Calculated properties

| Compound | Case | Functional | Remark | log10 k<sub>r</sub> (reverse reaction, k<sub>r</sub> in s⁻¹) at 250 °C | log10 of the reaction probability at 250 °C |
|---|---|---|---|---|---|
| pristine W(110) | reaction Si(nPr)(OMe)3 → Si(nPr)(OMe)2* + OMe* (Si(nPr)(OMe)3 = trimethoxy(propyl)silane), at a gas pressure of 10 Pa, in a 1.13 nm² simulation cell | transition-state theory on rev-vdW-DF2//r2SCAN+rVV10 | this method missed its lab check on sticking probabilities | 5.1 | 0.0 |